At the PBE0-D3(BJ)//ωB97X-D3(BJ) level, the S⁻ + Ca channel in DEA to gaseous CaS (remark: not checked against measurements) shows a thermodynamic threshold (T = 0 K) of 1.47 eV.
According to r2SCAN+rVV10//rev-vdW-DF2, Al adatom overlayer on Rh(211) (cell cross-section 1.07 nm^2) (remark: not checked against measurements; the slab's lower magnetic state isn't used) has a ΔEf per adsorbate at 0.9 nm^-2 vs. Al(s), mean of -2.21 eV, a ΔEf per adsorbate at 3.7 nm^-2 vs. Al(s), mean of -2.21 eV, a ΔEf per adsorbate at 5.6 nm^-2 vs. Al(s), mean of -2.17 eV, a ΔEf per adsorbate at 7.5 nm^-2 vs. Al(s), mean of -1.99 eV, a ΔEf per adsorbate at 11.2 nm^-2 vs. Al(s), mean of -1.77 eV and a ΔEf per adsorbate at 15.0 nm^-2 vs. Al(s), mean of -1.37 eV.
At the PBEsol level, LaAlO3 with the perovskite structure (P-1 film in (001) orientation, strained 0% along both in-plane directions) (remark: not checked against measurements; its symmetry isn't settled) shows an energy of the strained cell relative to the stress-free cell of 0.4 meV per formula unit and a ⟨σ∥⟩ (tension positive) of 0.3 GPa.
At the ωB97M-V//ωB97X-D3(BJ) level, the reaction TiF(NH3)(g) + e⁻ → Ti(NH3)(g) + F⁻(g) (remark: not checked against measurements; a ground state's spin is unsure) shows a thermodynamic threshold (T = 0 K) of 2.66 eV.
At the ωB97M-V//PBE0-D3(BJ) level, the gas-phase reaction SiMe3(OMe) + H2O → SiMe2(OH)(OMe) + CH4 shows a ΔH_298K for the reaction of -113.3 kJ mol⁻¹, a G(products) − G(reactants) at 298 K and 1 bar of -111 kJ mol⁻¹, a G(products) − G(reactants) at 500 K and 1 bar of -110 kJ mol⁻¹ and a G(products) − G(reactants) at 700 K and 1 bar of -108 kJ mol⁻¹.
According to scalar-relativistic CCSD(T), an isolated pair of neutral S and Sn atoms (lowest electronic state found, relative to the separate atoms) (remark: not checked against measurements) has a pair potential V(r) at r = 1.2 Å of 54.23 eV, a pair potential V(r) at r = 1.3 Å of 35.17 eV, a pair potential V(r) at r = 1.4 Å of 21.79 eV, a pair potential V(r) at r = 1.5 Å of 12.39 eV, a pair potential V(r) at r = 1.6 Å of 5.892 eV and a pair potential V(r) at r = 1.8 Å of -1.369 eV.
At the RPBE//rev-vdW-DF2 level, the reaction SiCl3N(CH3)2* → SiCl2N(CH3)2* + Cl* on Si/Ti-terminated C54-TiSi2(131) (axes a < b < c) (remark: the reactant is unbound in this method, so this means little) shows an Ea from the adsorbed reactant of 0.39 eV.
At the r2SCAN level, a Zn atom (neighbours O at 1.88, 1.99 and 2.02 Å; nearest metal Ga at 2.84 Å; 1.96 Å from the defect) at an O vacancy (charge +1; the missing O was bonded to 1 Ga and 3 Zn; nearest metals Ga at 1.6 Å, Zn at 2.0 Å, Zn at 2.7 Å, Zn at 2.8 Å and Ga at 3.6 Å) in InGaZnO4 (amorphous) (remark: not checked against measurements; a learned potential made the glass; the isotropic part lacks core polarization; this form is never the stable one in HSE06) shows an isotropic value of the ⁶⁷Zn hyperfine A tensor of 38.2 MHz, a zinc-67 principal hyperfine parameter A of smallest magnitude of 28.5 MHz, a ⁶⁷Zn hyperfine coupling Ayy (intermediate-magnitude principal value) of 33.2 MHz and a largest-magnitude principal value of the ⁶⁷Zn hyperfine tensor of 53.0 MHz.
At the rev-vdW-DF2//r2SCAN+rVV10 level, tetrakis(tert-butoxo)hafnium adsorbed on a full inhibitor layer of pyridine (bound by pyridine → C5H4N* + ½ H2; 4.7 per nm²) on bare Cu(111) (1.48 nm² cell) (remark: not checked against measurements) shows a molecular adsorption energy (negative if bound) of -0.73 eV.
At the r2SCAN+rVV10 on rescaled rev-vdW-DF2 geometries level, substitutional B at the Ni site 0.1 Å below the Ni/Si-terminated NiSi(010) surface (unit cell with b < a < c) (remark: the same calculation in rev-vdW-DF2 missed its lab check on pure metals) shows a reaction energy for substituting B for Ni, consuming BH3(g) and releasing 3/2 H2(g) and ferromagnetic Ni(s) of 0.57 eV and a segregation energy ΔE_seg referenced to a like site 5.0 Å beneath the surface (negative values favour this site) of -1.43 eV.
According to HSE06, substitutional Au on the Pd site in a freestanding pentagonal PdS2 monolayer (remark: such values missed their lab check) has a (+/0) thermodynamic transition level above the valence band edge of 0.82 eV, a (+/0) thermodynamic transition level below the conduction band edge of 1.37 eV, a defect level ε(+1/0) with respect to the vacuum level of -5.38 eV, a (0/−) thermodynamic transition level above the valence band edge of 2.22 eV, a (0/−) thermodynamic transition level below the conduction band edge of -0.03 eV and a defect level ε(0/-1) with respect to the vacuum level of -3.99 eV.
According to HSE06-D3(BJ)//r2SCAN+rVV10, the reaction RuCpEt(CO)2 → RuC9H10O2* (in which the surface's Si-N bond parts; RuCpEt(CO)2 = dicarbonyl(cyclopentadienyl)(ethyl)ruthenium) at a full inhibitor layer of acetic acid (bound by AcOH + NH2* → C2H3O2* + NH3; 4.3 per nm²) on amorphous Si3N4 with 4.3 NH2 and 4.3 NH per nm² (1.16 nm² cell) (remark: not checked against measurements; its edge-sharing tetrahedra may be unusually reactive; one patch of a glass that a learned potential made; the slab has a lower form) has an apparent barrier (transition state vs. separated reactants) of 0.89 eV, a surface reaction barrier starting from the adsorbed state of 1.72 eV, a shift of the transition-state energy by the inhibitor, inhibited less uninhibited surface, each at its best site of 0.61 eV and an energy change of reaction from isolated reactants to adsorbed products of -0.49 eV.